Calculated properties

[LAK] AlB₇As₈ (Imm2, #44) (remark: doubtful): mh* (harmonic average over directions) = 0.484 m_e